PBEsol on HSE06 geometries run on monoclinic ZrO2 [P21/c], Nb on Zr's site next to Y on Zr's site, charge +1, spin 1/2, about C1 symmetry, nucleus: Zr with 7 O at 2.03 to 2.34 Å, 2.17 Å from the atom with the most spin finished: ⁹¹Zr quadrupole coupling constant CQ = 20.1 MHz, spin density integrated over the atom's Voronoi cell = -0.012 electrons
PBEsol on HSE06 geometries run on monoclinic HfO2, Zr_Hf–Zr_Hf center, charge -1, spin 1/2, about C1 symmetry, nucleus: Zr with 7 O at 2.09 to 2.30 Å, part of the defect and with the most spin (remark: not checked against measurements) finished: ⁹¹Zr quadrupole coupling constant CQ = -17.3 MHz
DD-PBE0 on HSE06 geometries run on w-AlN, Zr_Al–Zn_Al center, charge -1, spin 1/2, about Cs symmetry, nucleus: Zr with 5 N at 1.99 to 2.70 Å, part of the defect and with the most spin (remark: not checked against measurements) finished: ⁹¹Zr quadrupole coupling constant CQ = -25.8 MHz
r2SCAN on HSE06 geometries run on ordered Hf0.5Zr0.5O2 [Pc], V_O–La_Hf center, polar orthorhombic phase, Hf and Zr in alternate (001) planes, charge +2, spin 1/2, on the O site with 2 Hf and 1 Zr at a mean 2.11 Å, about C1 symmetry, nucleus: Zr with 7 O at 2.05 to 2.23 Å, 3.16 Å from the atom with the most spin (remark: the defect's images may have set the spin's place) finished: ⁹¹Zr quadrupole coupling constant CQ = 16.0 MHz, spin density integrated over the atom's Voronoi cell = -0.005 electrons
hybrid DFT (HSE06) run on ZrSiO4 [I41/amd], vacancy of O next to interstitial H, charge 0, spin 1/2, about Cs symmetry, nucleus: Zr with 7 O at 2.09 to 2.30 Å and 1 H at 2.36 Å, 3.76 Å from the atom with the most spin (remark: not checked against measurements; this charge is never the stable one) finished: ⁹¹Zr quadrupole coupling constant CQ = -43.5 MHz, η_EFG = 0.01
hybrid DFT (HSE06) run on C-type Y2O3, V_Y–Zr_Y center, charge -1, spin 1/2, on the Y site with 6 O at a mean 2.28 Å and the Y site with 6 O at a mean 2.28 Å, about C1 symmetry, nucleus: Zr with 6 O at 1.98 to 2.28 Å, part of the defect, 5.71 Å from the atom with the most spin (remark: this charge is never the stable one) finished: ⁹¹Zr quadrupole coupling constant CQ = -34.4 MHz, η_EFG = 0.80, spin density integrated over the atom's Voronoi cell = 0.000 electrons
DD-PBE0 on HSE06 geometries run on bixbyite In2O3 [Ia-3], Zr on In's site next to interstitial F, charge +1, spin 1/2, on the In site with 6 O at a mean 2.19 Å, about C1 symmetry, nucleus: Zr with 6 O at 2.08 to 2.19 Å and 1 F at 2.09 Å, part of the defect, 2.14 Å from the atom with the most spin (remark: a lower, rearranged state exists) finished: ⁹¹Zr quadrupole coupling constant CQ = 27.5 MHz, spin density integrated over the atom's Voronoi cell = -0.012 electrons